Crystal, Space group, Method, Bulk modulus [GPa]
C₂₄H₂₂O₄, No. 2, r2SCAN+rVV10, 15